Simulation summary

The neutral zinc vacancy (V_Zn) in MgNbZn2 (space group #123) (periodic cell with 32 atoms) was studied in optPBE-vdW, where its average DOS within approximately ±0.4 eV of the Fermi level equals 0.386 states/eV per atom. Sr2MgIr3Sb4 (space group P-4m2) was studied in rev-vdW-DF2, where its average DOS within approximately ±0.4 eV of the Fermi level equals 0.515 states/eV per atom. Aluminum-site germanium (Ge_Al) (site 1 of 2) in RhNiAl2 (space group #123) (substituted fraction x = 1/12) was studied in WC, where its average DOS within approximately ±0.4 eV of the Fermi level equals 0.498 states/eV per atom. Ti3AlC (space group #166) was studied in MN15-L, where its average DOS within approximately ±0.4 eV of the Fermi level equals 0.573 states/eV per atom. Cu substituting for Pd in ZrPd2Au (space group I4/mmm) (1 in 16) was studied in r²SCAN+SOC, where its average DOS within approximately ±0.4 eV of the Fermi level equals 0.345 states/eV per atom. Within SOGGA, the neutral nickel vacancy (V_Ni) in CoNiGe4 (space group #69) (periodic cell with 24 atoms) is found to have an average DOS within approximately ±0.4 eV of the Fermi level of 0.421 states/eV per atom. Within r²SCAN+rVV10, Ta3In (space group Pm-3n) is found to have an average DOS within approximately ±0.4 eV of the Fermi level of 1.150 states/eV per atom. HfMn3Pt12 (space group P4/mmm) was studied in DFT (PBEsol), where its average DOS within approximately ±0.4 eV of the Fermi level equals 0.716 states/eV per atom, its spin polarization around the Fermi energy equals 31.76 % and its highest spin moment of any atom equals 3.838 μ_B.